DFT results

transition-state theory on r²SCAN+rVV10 (no better than guessing on published processes) gives the initial uptake of tetrakis(dimethylamido)hafnium with no inhibitor on bare W(110) versus 4H-SiC(0001), with one OH on each top Si atom (10 Pa precursor partial pressure) (remark: this method missed its lab check on sticking probabilities; first steps on ideal surfaces, not a film's selectivity; this approach missed its lab check on selectivity; uptake on W(110) may be too high; uptake on hydroxylated SiC may be too high) a log10 of the uptake rate on W(110) over that on hydroxylated SiC (150 °C) of 0.0, a log10 of the uptake rate on W(110) over that on hydroxylated SiC (250 °C) of 0.4 and a log10 of the uptake rate on W(110) over that on hydroxylated SiC (350 °C) of 2.0.